First-principles data

Al<sub>4</sub>NPAs<sub>2</sub> [P-4m2] / HSE06 / calculated VBM–CBM gap: 1.4 eV
NbMo<sub>8</sub> [I4/mmm] / vdW-DF2 / calculated VBM–CBM gap: 0.0 eV
Mn<sub>3</sub>FeAl<sub>4</sub> [P4/mmm], -3% uniaxial strain along [001] / MGGAC / calculated VBM–CBM gap: 0.0 eV
fluorobenzoic acid [P2<sub>1</sub>] / HSE06+D3 / calculated VBM–CBM gap: 3.3 eV
UFe4Si4 [I4/m, no. 87], (001) biaxial strain, ε = +3.6% / rev-vdW-DF2 (remark: not the ground state) / calculated VBM–CBM gap: 0.0 eV
BiAs<sub>5</sub>S<sub>2</sub>Te<sub>7</sub> [Cm] / r2SCAN+D3(BJ) / calculated VBM–CBM gap: 0.5 eV
Lu<sub>3</sub>NiAl<sub>3</sub>Ge<sub>2</sub> [P-62m] / PBEsol / calculated VBM–CBM gap: 0.0 eV
TaMo2S2Se4 [P3m1] / r2SCAN+rVV10 / calculated VBM–CBM gap: 0.0 eV
Ti<sub>2</sub>W<sub>10</sub>Al<sub>3</sub>Cu [Fmm2], +1.5% biaxial strain in the (001) plane / HISS / calculated VBM–CBM gap: 0.0 eV
Mg<sub>6</sub>Ir<sub>2</sub>Ag [P-3m1] / SCAN+rVV10 / calculated VBM–CBM gap: 0.0 eV
AlGaN<sub>2</sub> [P3m1] / GW (G₀W₀@PBE) / calculated VBM–CBM gap: 4.1 eV
Y<sub>5</sub>AgSe<sub>8</sub> [I-4], +2.25% shear strain between [001] and [100] / HSE06 / calculated VBM–CBM gap: 2.3 eV